First-principles data

Q: What does DD-RSH-CAM give for Fe at the Nb position (FeNb) in ferroelectric LiNbO3 (No. 161) (remark: less sure for a partly filled d or f shell; an unsure finite-size correction; the carriers may be the host's own; a charge may not be stable; this method missed its lab check)?
A: The (6+/5+) charge transition level above the VBM is 1.26 eV and the (6+/5+) charge transition level below the CBM is 4.94 eV.

Task: estimate the DD-PBE0 on r²SCAN geometries result for an extra Ir atom in amorphous La2O3 (mean over cells' lowest sites) (remark: not checked against measurements; a learned potential made the glass).
Answer: (3+/2+) charge transition level above the VBM 2.25 eV and (2+/+) charge transition level above the VBM 2.83 eV

Q: What does hybrid DFT (HSE06) give for an Al-site vacancy (VAl) in theta-Al2O3 (on the Al site with 4 O neighbours at a mean 1.77 Å, net spin 3 μB at charge +2 and 2 μB at charge +1) (remark: the same atoms are lower as another defect; the spin is unsure)?
A: The (2+/+) charge transition level above the VBM is 0.10 eV and the (2+/+) charge transition level below the CBM is 6.48 eV.

Task: estimate the DFT (r2SCAN) result for an additional iridium atom in the amorphous WO3 matrix (mean over cells' lowest sites) (remark: not checked against measurements; a learned potential made the glass; charge or spin leaves the guest in some cells).
Answer: (3+/2+) charge transition level above the VBM 1.92 eV

Task: estimate the hybrid DFT (HSE06) result for Tc at the Si position (TcSi) in β-Si3N4 (net spin 2 μB at charge -5 and 1 μB at charge -6) (remark: an unsure charge correction).
Answer: (5-/6-) charge transition level above the VBM 5.57 eV and (5-/6-) charge transition level below the CBM 0.20 eV

Q: What does DD-r²SCAN give for Rh at the Hf position (RhHf) in Hf1 O4 Zr1 (No. 7) (net spin 0 μB at charge -3 and 1 μB at charge -4, in a metastable form at charge -3) (remark: it has rearranged away from the named sites; one charge is never the lowest (negative U))?
A: The (3-/4-) charge transition level above the VBM is 5.03 eV and the (3-/4-) charge transition level below the CBM is 1.30 eV.

Task: estimate the DD-RSH-CAM result for Ti at the Zn position (TiZn) in ordered inverse spinel Zn2SnO4 (No. 91) (on the 4a site with 6 O neighbours at a mean 2.13 Å) (remark: less sure for a partly filled d or f shell; the host's gap may be too wide; this method missed its lab check).
Answer: (2+/+) charge transition level above the VBM 3.57 eV and (2+/+) charge transition level below the CBM 1.21 eV

Task: estimate the DD-r²SCAN result for Ni at the In position (NiIn) in In1 P1 (net spin 3 μB at charge 0 and 2 μB at charge -1).
Answer: (0/-) charge transition level above the VBM 0.36 eV and (0/-) charge transition level below the CBM 1.12 eV
When In1 P1 (F-43m) is measured, the defect level above the valence band is 0.48 eV (for Ni, first acceptor, isolated substitutional, DLTS).

Task: estimate the r²SCAN with HSE06 band edges result for Ta on Zn's site in MgZn7Se8 (F-43m) (an ordered alloy, on the 4b site with 4 Se neighbours at a mean 2.47 Å) (remark: spin-orbit coupling matters here, and is left out; less sure for a partly filled d or f shell; an unsure finite-size correction; the host's gap may be too narrow).
Answer: (3+/2+) charge transition level above the VBM 0.57 eV and (3+/2+) charge transition level below the CBM 1.92 eV

Q: What does DD-r²SCAN give for Pd at the Ti position (PdTi) in rutile (TiO2) (net spin 1 μB at charge +1 and 0 μB at charge 0) (remark: the same atoms are lower as another defect; depends on the cell's size; the host itself traps this carrier about as well)?
A: The (+/0) charge transition level above the VBM is 0.41 eV and the (+/0) charge transition level below the CBM is 3.07 eV.

Task: estimate the r²SCAN+rVV10 with HSE06 band edges result for Sn at the S position (SnS) in stibnite Sb2S3 (on the 4c site with 3 Sb neighbours at a mean 2.75 Å) (remark: a charge may not be stable; an unsure finite-size correction).
Answer: (6+/4+) charge transition level above the VBM 0.18 eV and (6+/4+) charge transition level below the CBM 1.65 eV

Task: estimate the DD-r²SCAN result for Ge on La's site in hexagonal La2O3 (P-3m1) (net spin 1 μB at charge 0 and 0 μB at charge -1, in a metastable form at charge 0) (remark: one charge is never the lowest (negative U)).
Answer: (0/-) charge transition level above the VBM 2.94 eV and (0/-) charge transition level below the CBM 3.09 eV

Q: What does r²SCAN with HSE06 band edges give for Pd on In's site in InAl3As4 (P-43m) (an ordered alloy) (remark: less sure for a partly filled d or f shell)?
A: The (+/0) charge transition level above the VBM is 0.41 eV, the (+/0) charge transition level below the CBM is 1.74 eV, the (0/-) charge transition level above the VBM is 0.95 eV, the (0/-) charge transition level below the CBM is 1.20 eV, the (-/2-) charge transition level above the VBM is 1.66 eV and the (-/2-) charge transition level below the CBM is 0.49 eV.

Q: What does hybrid DFT (HSE06) give for Ca at the Y position neighboring interstitial H (Ca_Y–H_i) in cubic Y2O3 (No. 206) (in its lowest form at each charge) (remark: its two charges lie on unlike sites or axes; not checked against measurements)?
A: The (+/0) charge transition level above the VBM is 0.38 eV, the pressure coefficient of the energy separation from the VBM up to the (+1/0) level is -11 meV/GPa and the pressure coefficient of the (+1/0) transition level relative to the conduction band, as depth below the CBM is 40 meV/GPa.

Q: What does G0W0@r²SCAN + r²SCAN relaxation energies give for interstitial Si (Si_i) in Al3 In1 P4 (No. 215) (an ordered alloy) (remark: a lower state may be missing; a charge may not be stable; the host's gap may be too narrow; not converged with the cell's size; not checked against measurements)?
A: The (-/2-) charge transition level above the VBM is 2.54 eV.

Q: What does hybrid DFT (HSE06) give for Si on Hf's site in HfSiO4 (I41/amd) (net spin 2 μB at charge +2 and 1 μB at charge +1) (remark: the same atoms are lower as another defect)?
A: The (2+/+) charge transition level above the VBM is 0.39 eV and the (2+/+) charge transition level below the CBM is 6.85 eV.

Task: estimate the DFT (r2SCAN) result for Ca at the Al position neighboring Zn at the Al position (CaAl–ZnAl) in Al1 N1 (in its lowest form at each charge) (remark: the spin is unsure; one charge would lose its carrier to a band; not checked against measurements).
Answer: (+/0) charge transition level above the VBM -0.01 eV, pressure coefficient of the energy separation from the VBM up to the (+1/0) level -2 meV/GPa and pressure coefficient of the (+1/0) transition level relative to the conduction band, as depth below the CBM 44 meV/GPa

Q: What does DD-r²SCAN give for Ge on Si's site next to interstitial O in α-quartz SiO2 (P3221) (in its lowest form at each charge) (remark: not checked against measurements)?
A: The (0/-) charge transition level above the VBM is 5.47 eV, the pressure coefficient of the energy separation from the VBM up to the (0/-1) level is -19 meV/GPa and the pressure coefficient of the (0/-1) transition level relative to the conduction band, as depth below the CBM is 148 meV/GPa.

Task: estimate the dielectric-dependent range-separated hybrid r²SCAN result for OH on Se's site in free-standing monolayer SnSe (puckered) (remark: the defect holds the carrier little better than the perfect sheet does; an unsure charge correction; such values missed their lab check).
Answer: (-/2-) charge transition level above the VBM 2.15 eV, (-/2-) charge transition level below the CBM 0.04 eV and (-1/-2) transition level referenced to vacuum -2.93 eV

Q: What does r²SCAN with HSE06 band edges give for vanadium (V, which isn't a vacancy) on Mg's site in MgAl2O4 spinel (Fd-3m) (remark: less sure for a partly filled d or f shell; a charge may not be stable; the host's gap may be too narrow; this method missed its lab check)?
A: The (0/-) charge transition level above the VBM is 7.17 eV and the (0/-) charge transition level below the CBM is 0.01 eV.

Task: estimate the HISS result for Ti on B's site in cubic BAs (F-43m) (net spin 1 μB at charge 0 and 2 μB at charge -1) (remark: this method missed its lab check).
Answer: (0/-) charge transition level above the VBM 1.54 eV and (0/-) charge transition level below the CBM 0.61 eV

Q: What does HSE06 on r²SCAN geometries give for an interstitial cobalt impurity in amorphous hydrogenated carbon (a-C:H, 36% H) (mean over cells' lowest sites) (remark: not checked against measurements; the glass is a bond-switching model; an electronic state is unsure; charge or spin leaves the guest in some cells)?
A: The (0/-) charge transition level above the VBM is 2.51 eV.

Task: estimate the DD-RSH-CAM result for Li at the Zn position (LiZn) in Mg1 Se4 Zn3 (No. 215) (an ordered alloy) (remark: a lower state may be missing; this method missed its lab check).
Answer: (+/-) charge transition level above the VBM 0.50 eV and (+/-) charge transition level below the CBM 2.87 eV

Task: estimate the r²SCAN with HSE06 band edges result for Rh on Dy's site in Dy2O3 (Ia-3) (on the 8a site with 6 O neighbours at a mean 2.28 Å) (remark: less sure for a partly filled d or f shell; the host's gap may be too narrow).
Answer: (2+/+) charge transition level above the VBM 1.26 eV, (2+/+) charge transition level below the CBM 4.20 eV, (+/0) charge transition level above the VBM 1.97 eV, (+/0) charge transition level below the CBM 3.48 eV, (0/-) charge transition level above the VBM 3.85 eV and (0/-) charge transition level below the CBM 1.60 eV